Simulation summary

Q: What does r2SCAN meta-GGA give for Cu13MnSn3S16 (P-43n)?
A: The sizes of spin moments (with spin-orbit coupling, Mn) is 3.35 μB.

Task: estimate the r2SCAN meta-GGA result for CoIr (R-3m).
Answer: sizes of spin moments (with spin-orbit coupling, Co) 1.98 μB

Task: estimate the r2SCAN meta-GGA result for HgPtAsO6 (P-31c).
Answer: sizes of spin moments (with spin-orbit coupling, Pt) 0.19 μB and net spin moment (with spin-orbit coupling) 0.73 μB per formula unit

Task: estimate the r2SCAN meta-GGA result for CrSbSe (P213).
Answer: sizes of spin moments (with spin-orbit coupling, Cr) 3.03 μB and net spin moment (with spin-orbit coupling) 3.00 μB per formula unit

Task: estimate the r2SCAN meta-GGA result for GdPd2Au3 (Imm2).
Answer: sizes of spin moments (with spin-orbit coupling, Gd) 7.02 μB and net spin moment (with spin-orbit coupling) 7.03 μB per formula unit

Task: estimate the r2SCAN meta-GGA result for NpNi (Fd-3m).
Answer: sizes of spin moments (with spin-orbit coupling, Np) 1.99 μB and sizes of spin moments (with spin-orbit coupling, Ni) 0.19 μB

Q: What does r2SCAN meta-GGA give for Cr2CoIr5 (Amm2)?
A: The sizes of spin moments (with spin-orbit coupling, Cr) is 2.26 μB, the sizes of spin moments (with spin-orbit coupling, Co) is 1.92 μB, the sizes of spin moments (with spin-orbit coupling, Ir) is 0.39 μB and the net spin moment (with spin-orbit coupling) is 0.84 μB per formula unit.

Task: estimate the r²SCAN+rVV10 result for Rb2LiUTe4 (P2/m).
Answer: sizes of spin moments (with spin-orbit coupling, U) 1.55 μB

Task: estimate the r2SCAN meta-GGA result for V4Fe4Ir5 (I4/m).
Answer: sizes of spin moments (with spin-orbit coupling, V) 0.92 μB, sizes of spin moments (with spin-orbit coupling, Fe) 2.92 μB, sizes of spin moments (with spin-orbit coupling, Ir) 0.21 μB and net spin moment (with spin-orbit coupling) 8.34 μB per formula unit

Task: estimate the r2SCAN meta-GGA result for Li2TlHgF8 (I-4m2).
Answer: sizes of spin moments (with spin-orbit coupling, Hg) 0.33 μB

Task: estimate the r2SCAN meta-GGA result for EuYTl2 (P4/mmm).
Answer: sizes of spin moments (with spin-orbit coupling, Eu) 6.90 μB and net spin moment (with spin-orbit coupling) 7.00 μB per formula unit

Task: estimate the r2SCAN meta-GGA result for Y3CoSn (P21/m).
Answer: sizes of spin moments (with spin-orbit coupling, Co) 1.41 μB and net spin moment (with spin-orbit coupling) 2.04 μB per formula unit

Q: What does r2SCAN meta-GGA give for NiPdPtGa (F-43m)?
A: The sizes of spin moments (with spin-orbit coupling, Ni) is 0.53 μB.

Task: estimate the r2SCAN meta-GGA result for La2RhIr3As4 (P-4m2).
Answer: sizes of spin moments (with spin-orbit coupling, Rh) 0.30 μB and net spin moment (with spin-orbit coupling) 0.52 μB per formula unit

Q: What does r²SCAN+U give for Rb2NaPuCl6 (P21/c)?
A: The sizes of spin moments (with spin-orbit coupling, Pu) is 4.54 μB and the net spin moment (with spin-orbit coupling) is 4.85 μB per formula unit.

Task: estimate the r2SCAN meta-GGA result for Hf2ZrFe (Cmcm).
Answer: sizes of spin moments (with spin-orbit coupling, Fe) 1.64 μB

Task: estimate the r²SCAN+U result for Li3Ni3IO8 (R-3m).
Answer: sizes of spin moments (with spin-orbit coupling, Ni) 1.68 μB

Q: What does r2SCAN meta-GGA give for NiPaU2S5 (Cmc21)?
A: The sizes of spin moments (with spin-orbit coupling, Pa) is 0.68 μB, the sizes of spin moments (with spin-orbit coupling, U) is 2.33 μB and the net spin moment (with spin-orbit coupling) is 6.38 μB per formula unit.

Q: What does r2SCAN meta-GGA give for CeCm2O6 (P-3m1)?
A: The sizes of spin moments (with spin-orbit coupling, Cm) is 5.65 μB and the net spin moment (with spin-orbit coupling) is 11.63 μB per formula unit.

Task: estimate the r²SCAN+U result for CaBiMn2O6 (Pmn21).
Answer: sizes of spin moments (with spin-orbit coupling, Mn) 3.15 μB and net spin moment (with spin-orbit coupling) 6.99 μB per formula unit

Q: What does r2SCAN meta-GGA give for NpIr2Si2 (P4/nmm)?
A: The sizes of spin moments (with spin-orbit coupling, Np) is 3.38 μB.

Task: estimate the r²SCAN+U result for SrCoCmO4 (I4mm).
Answer: sizes of spin moments (with spin-orbit coupling, Cm) 6.22 μB

Task: estimate the r2SCAN meta-GGA result for Ag2MgNpS4 (P2/m).
Answer: sizes of spin moments (with spin-orbit coupling, Np) 2.80 μB

Task: estimate the r2SCAN meta-GGA result for Be2AmSi2O7 (Pmn21).
Answer: sizes of spin moments (with spin-orbit coupling, Am) 6.29 μB and net spin moment (with spin-orbit coupling) 6.87 μB per formula unit